Simulation summary

Crystal	Symmetry	Case	Functional	Remark	Substitution energy [eV]
GeSiO4	Cmmm	substitutional bismuth on the silicon site, 1 in 4	PET-OMat-S (machine-learned potential)	-	7.55
MnTaSe2Te2	P-6m2	substitutional lead on the manganese site, 1 in 4	DFT (LDA)	not the ground state; doubtful: it includes the strain energy of another functional's geometry	1.61
TaNbCo6	Fm-3m	substitutional molybdenum on the tantalum site, 1 in 4	WC	doubtful: it includes the strain energy of another functional's geometry	0.76
Pt5InP	P4/mmm	Zn substituting for In, 1 in 4	PET-OMat-S (machine-learned potential)	-	0.14
InAlN2	I-42d	substitutional germanium on the indium site, under +1.2% of biaxial strain in the (001) plane (on the ordered crystal's own axes), 1 in 8	DFT (LDA)	doubtful: it includes the strain energy of another functional's geometry	0.93
GeSi11	P3m1	substitutional nitrogen on the germanium site, 1 in 4	DFT (LDA)	-	0.60
MgZnO2	C2	substitutional gallium on the zinc site (site 3 of 3), 1 in 9	DFT-PBEsol	-	-0.03
LiTiO2	I41/amd	substitutional hafnium on the titanium site, 1 in 8	SevenNet-l3i5 (machine-learned potential)	-	-0.44
Na2SnWO6	R-3	Mo substituting for W, 1 in 4	DFT-PBEsol	doubtful	1.00
C15 yttrium dialuminide	-	substitutional silicon on the aluminum site, 1 in 16	PET-MAD-S 1.6 (machine-learned potential)	-	0.16
GaAlO3	R-3	Sn substituting for Al, 1 in 8	PET-OMat-S (machine-learned potential)	-	5.39
rock-salt vanadium carbide	Fm-3m	substitutional boron on the carbon site, 1 in 16	MACE-MPA-0 (machine-learned potential)	-	-0.41